When a Mn-on-Ti substitution in ZrTi2N3 (zirconium titanium nitride) [#71] (25% Mn) is calculated with rSCAN, the density of electronic states g(E) within roughly 0.4 eV on either side of the Fermi level is 0.354 states/eV per atom, the spin polarization ratio near the Fermi energy is 3.93 %, the total spin moment per cell is 4.563 Bohr magnetons and the maximum spin magnetic moment on a single atom is 4.159 Bohr magnetons. We ran EAM (force field) on L12 PdAu3 [#221] and found that its incompressibility is 174 GPa. When a sheet of tolbachite (CuCl2) [C2/m] (2 layers) is calculated with PBE+D3(BJ), the electron affinity χ is 6.45 eV. When a sheet of AgSO3F [#12] (1 layer) is calculated with DFT (LDA), the E_vac − E_VBM is 7.06 eV.